Simulation summary

We ran r2SCAN meta-GGA on cubic radium ruthenium hydride Ra2RuH6 in No. 225 and found that its formation energy is -0.59 eV per atom.
We ran DFT (PBE) on hexagonal Zr7B10S2 in No. 187 and found that its formation energy is -1.13 eV per atom.